Calculated properties

We ran r²SCAN+U on kambaldaite (NaNi4(CO3)3(OH)3·3H2O) and found that its site magnetic moment (max.) is 1.71 μB, its spontaneous magnetization is 0.00 T and its FM stabilisation energy against the most favourable competing order is -9 meV per magnetic atom.
We ran r2SCAN meta-GGA on Mn13Fe3 (Amm2, orthorhombic) and found that its site magnetic moment (max.) is 3.62 μB, its spontaneous magnetization is 0.32 T and its absolute value of the spin polarization at E_F is 18 %.
We ran Boltzmann equation in the hybrid HSE06 on Y2ZrO5 (Cmcm) (temperature: 300) and found that its mean phonon thermal conductivity at 300 K from Boltzmann transport with the HSE06 hybrid functional is 11.82 W m⁻¹ K⁻¹, its lattice thermal conductivity along the least conductive direction at 300 K (BTE, HSE06) is 9.20 W m⁻¹ K⁻¹, its κ_L,max/κ_L,min at 300 K (HSE06, BTE) is 1.54, its average phonon linewidth-to-frequency ratio at 300 K from the Boltzmann transport equation with HSE06 is 1.75 % and its proportion of lattice thermal conductivity due to interband phonon tunnelling at 300 K (Boltzmann transport, HSE06) is 3.81 %.
When ZnSc6S4 (Cmcm, orthorhombic) is calculated with phonons alone in r²SCAN, at 300 K, the electronic mean free path ℓ at T = 300 K from r²SCAN, with any spin–orbit coupling correction included is 3.2 nm and the ρ_ph(300 K) is 78.95 μΩ-cm.
When MgZn2Sb2 (P-3m1, trigonal) is calculated with r2SCAN meta-GGA, the formation energy per atom is -0.19 eV per atom.
When Rb3NaTe2 (Pmn21) (start: r²SCAN, carriers: holes) is calculated with G0W0 from r²SCAN, the single-shot GW effective mass of holes in the lightest direction is 2.64 m0, the one-shot GW effective mass of holes in the heaviest direction is 17.85 m0, the assured hole DOS mass m_dh from single-shot GW is 3.03 m0, the G₀W₀ valence-band complexity factor is 0.8 and the assured N_v*K* for holes from single-shot GW is 0.8.
As measured, CaSO4 (Cmcm) has a static permittivity of 6.35 (anhydrite, at GHz frequency). We ran r2SCAN meta-GGA on anhydrite (calcium sulfate) and found that its low-frequency dielectric constant is 6.6.
We ran r²SCAN0 on Mg3HgTe4 (P-43m, cubic) and found that its atomic volume is 33.7 Å³ per atom.